Calculated properties

Crystal  Case  Theory  Remark  Formation energy from bulk rutile (P42/mnm) and free H2O molecules at 0 K [meV per cation]  ΔE_bulk of the parent crystal vs. rutile (P42/mnm) [meV per cation]
freestanding (210) film of orthorhombic TiO2 (brookite, space group Pbca) with a thickness of 4 cation layers  4 adsorbed H2O per face per 73 Å² surface unit cell, indices based on a 9.2 × 5.4 × 5.1 Å unit cell  r2SCAN on r2SCAN+rVV10 geometries  not checked against measurements; these methods wrongly put other TiO2 phases below rutile  -59.9  -28.7